Fm-3m Pt(100) on P4/nmm LaOBr(001)
functional: r2SCAN+rVV10
remark: this method failed a lab check: work of separation
work of separation W_sep: 0.603 J/m2

ZnTe(100) [F-43m]/KF(100) [Fm-3m] junction
functional: r2SCAN+rVV10 with HSE06 band edges
band offset VBM(ZnTe) − VBM(KF): 5.40 eV
band offset CBM(ZnTe) − CBM(KF): -0.967 eV